Calculated properties

| crystal | symmetry | system | method | remark | result |
|---|---|---|---|---|---|
| Mo(110) with adsorbed CHCHCHCHCHCC | - | - | rev-vdW-DF2 | - | d(C_ads–Mo_surf), shortest 2.06 Å; longest C–C bond in the adsorbed species 1.48 Å |
| the gas-phase reaction InI3 + H2O → InI2(OH) + HI | - | - | CCSD(T)//ωB97M-V | not checked against measurements; the saddle lies below the separated products; the barrier from the reactants' complex may be much higher | Δ‡H (one step, 298 K, from separated reactants) 81.9 kJ/mol |
| freestanding (110)-oriented HfO2 thin film 16 cation layers thick, cut from the ferroelectric orthorhombic Pca2_1 phase | - | bulk P ∥ c, clean slab | r²SCAN+rVV10 | not checked against measurements | longitudinal surface stress along the 5.04 Å edge of the surface cell (negative if compressive) -2.80 N/m; surface stress σs perpendicular to the 5.04 Å cell vector (negative if compressive) 0.65 N/m; magnitude of the surface shear stress along the 5.04 Å cell edge 0.02 N/m |
| amorphous In-Ga-Zn oxide (In:Ga:Zn = 3:1:1) | - | O atom (bonded to 1 In and 2 Ga at 1.84 to 2.06 Å), defect-free, quenched sample 4 | r²SCAN | such values missed their lab check; a learned potential made the glass | ¹⁷O quadrupolar coupling constant C_Q 6.07 MHz; EFG asymmetry parameter η 0.44 |
| aqueous [Ti(C3H6NO2)(OH)3(H2O)] complex | - | distorted octahedral, singlet, ligand bound by 1 amine N and 1 carboxyl O; ligand, in any protonation state: β-alaninate | B3LYP-D4/C-PCM with no outer waters | - | r(O–H) for the most positive H 0.971 Å; E_ZPE 426.9 kJ/mol; coordination number of Ti 6 |
| an isolated pair of neutral Mg and In atoms | - | lowest electronic state found, head-on collision, by centre-of-mass energy | scalar-relativistic Hartree-Fock | not checked against measurements | turning-point distance for a collision energy of 1000 eV 0.521 Å; turning-point distance for a collision energy of 3000 eV 0.3501 Å |
| amorphous SiO2 with 4.1 OH per nm² | - | reaction O-[C5H13O2Si]* + HfI4 → O-HfI3* + [C5H13O2Si]I at a full inhibitor layer of trimethoxy(propyl)silane (bound by Si(nPr)(OMe)3 + H* → SiC5H13O2* + CH4O; 2.8 per nm²), 1.45 nm² cell | r²SCAN+rVV10 | not checked against measurements; a higher saddle may lie on the way; an unconfirmed saddle; one patch of a glass that a learned potential made; the slab has a lower form | saddle-point energy relative to the isolated reactants 2.45 eV; energy barrier with respect to the adsorbed state 2.95 eV |
| CO on NH-terminated TiN(111), with 1 ML NH in the next-layer N sites | - | 1.08 intact molecules per nm² | rev-vdW-DF2 | an idealized termination; a bond of the surface opens | length of the shortest adsorbate-to-surface C-N bond 1.22 Å |
| gas-phase reaction V(OEt)4 + NH3 → V(NH2)(OEt)3 + EtOH | - | - | transition-state theory on ωB97M-V//PBE0-D3(BJ) | not checked against measurements; the barrier from the reactants' complex may be much higher | log10 of the reaction frequency per molecule (s⁻¹) in 100 Pa of co-reactant at 200 °C -4.8; log10 of the reaction frequency per molecule (s⁻¹) in 100 Pa of co-reactant at 300 °C -3.7; log10 of the reaction frequency per molecule (s⁻¹) in 100 Pa of co-reactant at 400 °C -2.8 |
| InGaZnO4 (amorphous) | - | Ga atom (bonded to 5 O; 3.63 Å from the defect) at interstitial H (charge -1; as a hydroxyl; nearest metals Ga at 2.4 Å, In at 2.6 Å, Ga at 2.7 Å, Zn at 2.8 Å and In at 3.3 Å) | LAK on r²SCAN geometries | such values missed their lab check; a learned potential made the glass; it may ionize in a larger cell; metals trap two of the electrons, and in HSE06 such forms are almost never as stable as charge +1 | nuclear quadrupole coupling constant C_Q of ⁷¹Ga 18.1 MHz |
| the reaction MoCl* → Mo* + Cl* on Si-terminated tetragonal MoSi2(112) | - | - | rev-vdW-DF2 | - | d(Mo–Cl) at the transition state for the bond being cleaved 2.97 Å; transition-state imaginary-mode wavenumber with immobile slab atoms, sign dropped 97 1/cm; Q_ads^TS (Bader, net) -0.40 e; ZPE difference between transition state and initial state -0.01 eV |
| Hf2Al3 | Fdd2 | r2SCAN-optimized geometry with lattice parameters c < a < b | r²SCAN + SOC + Boltzmann transport with a constant mean free path | not checked against measurements | transverse Lorentz-force magnetoresistance Δρ/ρ (mean over three axes, B × MFP = 100 T nm) 1.5 %; transverse Lorentz-force magnetoresistance Δρ/ρ (mean over three axes, B × MFP = 1000 T nm) 43 %; relative resistivity change from orbital motion in a longitudinal magnetic field, averaged over three axes at Bℓ = 100 T nm 0.53 %; relative resistivity change from orbital motion in a longitudinal magnetic field, averaged over three axes at Bℓ = 1000 T nm 16 % |
| gas-phase reaction [LuCl3]2 → 2 LuCl3 | - | - | ωB97M(2)//PBE0-D3(BJ) | not checked against measurements | dissociation enthalpy ΔH at 298 K 228.8 kJ/mol |
| gas-phase dissociation Ti(SMe)4⁺ (rearranged) → Ti(SMe)3 + SMe⁺ | - | - | ωB97M-V//ωB97X-D3(BJ) | not checked against measurements | reaction energy for dissociation at 0 K 3.88 eV |
| NaCl-type Al0.75Sc0.25N with Gd substituting 8.33% of the cations | - | zero stress, one Al32Sc12Gd4N48 special quasirandom structure (SQS) | r²SCAN+rVV10 | - | mean Bader net atomic charge on aluminum 2.52 e; mean Bader net atomic charge on scandium 1.89 e; mean Bader net atomic charge on gadolinium 1.86 e; mean Bader net atomic charge on nitrogen -2.31 e |
| a free-standing (001) film of 8 cation layers cut from monoclinic (P21/c) Hf0.5Zr0.5O2 | - | Hf and Zr in alternate planes, with 2 × (O replaced by 2 F) on each face per 27 Å² cell | r²SCAN+rVV10 | not checked against measurements | mean cation–anion bond length in cation layer 1 (numbered from the higher-vacuum-level side) 2.081 Å; mean cation–anion bond length in cation layer 2 (numbered from the higher-vacuum-level side) 2.137 Å; mean cation–anion bond length in cation layer 3 (numbered from the higher-vacuum-level side) 2.134 Å; mean cation–anion bond length in cation layer 4 (numbered from the higher-vacuum-level side) 2.134 Å; mean cation–anion bond length in cation layer 5 (numbered from the higher-vacuum-level side) 2.135 Å; mean cation–anion bond length in cation layer 6 (numbered from the higher-vacuum-level side) 2.135 Å |
| unimolecular decomposition of RuOBr(g) to RuO(g) and Br(g) | - | - | B2GP-PLYP-D3(BJ)//ωB97X-D3(BJ) | not checked against measurements; a ground state's spin is unsure | ΔE_diss(0 K) 3.10 eV |
| amorphous In-Ga-Zn oxide (In:Ga:Zn = 1:1:4) | - | O atom (of a hydroxyl; neighbours Ga at 1.88 Å (which has 4 O), Zn at 2.05 Å (5 O), Zn at 2.24 Å (5 O); H at 1.010 Å; 1.01 Å from the defect) at interstitial H (charge +1; as a hydroxyl; nearest metals Zn at 2.3 Å, Ga at 2.4 Å, Ga at 2.7 Å, Zn at 2.8 Å and Zn at 3.2 Å), 1 eV broadening, energy scale calibrated to ZnO's measured peak | r²SCAN with half a core hole | not checked against measurements; a learned potential made the glass; includes a lasting rearrangement of the glass | O K-edge absorption cross section at the 1st of 2 peaks 1.07 Mb; O K-edge absorption cross section at the 2nd of 2 peaks 1.63 Mb |
| a-In-Zn-O (cation ratio In:Zn = 5:1) | - | O atom (bonded to 3 In and 1 Zn; 2.97 Å from the defect) at an O vacancy (charge 0; the missing O was bonded to 4 In; nearest metals In at 2.0 Å, In at 2.1 Å, In at 2.3 Å, In at 2.4 Å and In at 3.5 Å) | HSE06 on r²SCAN geometries | such values missed their lab check; a learned potential made the glass; it may ionize in a larger cell | ¹⁷O quadrupolar coupling constant C_Q -2.58 MHz |
| bare Ru(0001) | - | reaction Hf(NO3)4 → HfN4O11* + O* (in which further bonds part too), 1.01 nm² cell, gas at 10 Pa | transition-state theory on optB88-vdW//r²SCAN+rVV10 | r2SCAN+rVV10 missed its lab check on sticking probabilities; an upper limit; no saddle was found | lg of the reactive collision probability at the surface at 250 °C 0.0 |
| t-ZrO2 (112) slab in vacuum (P42/nmc, 8 cation layers) | - | indices based on a 3.6 × 3.6 × 5.2 Å unit cell, bare surfaces | r²SCAN+rVV10 | not checked against measurements; it may have no barrier to the lower form; only metastable | longitudinal surface stress along the 5.08 Å edge of the surface cell (negative if compressive) -2.04 N/m; surface stress σs perpendicular to the 5.08 Å cell vector (negative if compressive) 4.41 N/m; magnitude of the surface shear stress along the 5.08 Å cell edge 0.06 N/m |
| TaSi2 | P6222 | Ni migration by the vacancy mechanism, on Ta's site, paired with a vacancy of Ta | RPBE on r²SCAN geometries | not checked against measurements | solute–vacancy binding energy (positive = attractive) 0.07 eV |
| gas-phase reaction [In(tBu)3]2 → 2 In(tBu)3 | - | - | ωB97M-V//PBE0-D3(BJ) | the dimer is a loose pair | dissociation enthalpy ΔH at 298 K 45.5 kJ/mol; ΔG (298 K, 1 bar) -12 kJ/mol; ΔG (500 K, 1 bar) -55 kJ/mol; ΔG (700 K, 1 bar) -98 kJ/mol |
| amorphous In-Ga-Zn-O (In:Ga:Zn = 1:3:2) | - | O atom (of a hydroxyl; neighbours Ga at 1.83 Å (which has 4 O), Zn at 2.19 Å (3 O); H at 0.979 Å; 0.98 Å from the defect) at interstitial H (charge -1; as a hydroxyl; nearest metals Ga at 2.3 Å, Zn at 2.5 Å, Ga at 2.8 Å, Zn at 2.8 Å and Ga at 2.9 Å) | HSE06 ΔSCF on r²SCAN geometries | a learned potential made the glass; metals trap two of the electrons, and in HSE06 such forms are almost never as stable as charge +1; without the cell's charged background, about 0.2 eV higher per unit of positive charge | XPS chemical shift ΔEb of the O 1s level relative to its mean in the defect-free film 1.26 eV |
| HfO2 (polar orthorhombic Pca2₁) doped with B on 6.25% of the cation sublattice and charge-balanced by vacancies on 1.56% of O sites | - | zero stress, one Hf30B2O63 special quasirandom structure (SQS) | HSE | not checked against measurements | calculated VBM–CBM gap (counting any defect levels) 5.7 eV |
| CHNH* → CNH* + H* on the Si-terminated Mo5Si3(110) surface | - | - | RPBE//rev-vdW-DF2 | not checked against measurements | ΔE_rxn (species adsorbed separately) 0.29 eV |
| the gas-phase protolysis ScBr3 + HCl → ScBr2Cl + HBr | - | - | collision-limit rate theory on PW6B95-D3(BJ)//ωB97X-D3(BJ) | the same calculation in ωB97M-V missed its lab check on rates; no saddle was found, and the real rate may be far lower | upper-bound log₁₀[k∞(100 °C)/(cm³ molec⁻¹ s⁻¹)] -9.6; upper-bound log₁₀[k∞(200 °C)/(cm³ molec⁻¹ s⁻¹)] -9.5; upper-bound log₁₀[k∞(300 °C)/(cm³ molec⁻¹ s⁻¹)] -9.5; upper-bound log₁₀[k∞(400 °C)/(cm³ molec⁻¹ s⁻¹)] -9.4 |
| SiO2 on the polar planes of SiC (4H polytype) | - | O atom (bonded to 2 Si at 1.61 to 1.67 Å with an angle of 118°; 1.7 Å from the defect's centre; 3.0 Å into the amorphous SiO2 from the interface at the Si face (0001) of 4H-SiC) at a Si dangling bond (backed by three O) (charge 0; spin moment 1 μB; 4.6 Å into the amorphous SiO2 from the interface at the Si face (0001) of 4H-SiC) in a stack | HSE06 ΔSCF | atoms' shifts narrowly missed their lab check; one small model of the interface; the mean of any spin-split line | O 1s core-level shift relative to the same atom in the defect-free structure -0.11 eV |
| CaTiO3 perovskite | - | (111) film at +2% biaxial strain, space group Pc, pseudocubic axes a ≤ b ≤ c | LDA | the same calculation in r2SCAN+rVV10 missed its lab check; the cell is polar, so this may be a frozen ferroelectric's response; r2SCAN+rVV10 missed a lab check of how strain shifts anatase's soft mode | soft phonon frequency for polarization along a 88 1/cm; soft-mode frequency along the b axis 88 1/cm; soft phonon frequency for polarization along c 88 1/cm; Δε_soft/ε_ion along a 0.25; relative contribution of the soft mode to the lattice dielectric constant along b 0.25; soft-mode fraction of the ionic dielectric tensor component ε_ion,cc 0.38 |
| c-indium(III) oxide | - | aluminum interstitial | r²SCAN | - | distance between Al and its nearest neighbor O in the +3 charge state 1.74 Å |
| BN | F-43m | interstitial O, charge -2, no free-carrier scattering, 1e20 defects/cm³, 300 K, relaxation-time approximation | PBEsol (partly with r²SCAN force constants) + T-matrix and Boltzmann transport | the same calculation in r2SCAN missed its lab check on dopants that give free carriers; the defect's scattering is probably a little low | frequency below which phonons contribute 50% of κL 5.0 THz; MFP at the 50% point of the phonon thermal conductivity accumulation function 870 nm |
| substitutional F on the O site in amorphous In-Zn-O (In:Zn = 1:2) | - | charge -1, as a fluoride ion, with two electrons trapped near it, with F bonded to Zn at 2.03 Å, In at 2.24 Å, In at 2.40 Å | r²SCAN | a learned potential made the glass; in a larger cell the conduction band may take its electrons | highest harmonic vibrational frequency of the defect atoms (host fixed) 367 1/cm; Bader partial charge on that fluorine -0.81 e |